Computed values

crystal; symmetry; case; method; computed gap between filled and empty levels [eV]
cesium lead tribromide (CsPbBr3); R-3c, rhombohedral; Ga atom occupying a Pb lattice site (Ga_Pb), 1/6 substitution; DSH; 0.000
RuSi7Ge8; Cm; close pair; rMS-RPBEl; 0.076